First-principles data

## Se2Sn (Ibam, No. 72)
r2SCAN+rVV10 results
mean Bader basin volume (Sn): 20.4 Å³
mean Bader basin volume (Se): 38.7 Å³

## In3Sn3U2 (Pmmm, No. 47)
r2SCAN meta-GGA results
sizes of spin moments (with spin-orbit coupling, U): 2.33 μB

## Ni(C2H8N2)(C2O4) (C2/m, No. 12)
r2SCAN+rVV10 results
density: 2.19 g/cm³

## C24H26Cl2CoN4O16 (P-1, No. 2)
r2SCAN+rVV10 results
bulk modulus: 16 GPa

## Ga6RuSr (P4/mmm, No. 123)
r2SCAN meta-GGA results
formation energy: -0.3 eV/atom

## benitoite-type CdKO9P3
HSE06 hybrid DFT results
theoretical least direct gap: 6.37 eV
theoretical band gap with spin-orbit coupling: 6.27 eV

## Ba2Fe7O18 (P-1, No. 2)
r2SCAN+U results
energy above hull: 142 meV/atom
density: 5.33 g/cm³

## B3NbV (Cmcm, No. 63)
r2SCAN meta-GGA results
unscreened plasma energy of free electrons: 4.82 eV
least unscreened plasma energy over polarisations: 4.32 eV
lowest plasmon: 23.40 eV
plasmonic quality −ε1/ε2 at 633 nm: 0.09
sunlight absorbed by an opaque piece: 38 %
daylight through a 10 nm film: 22 %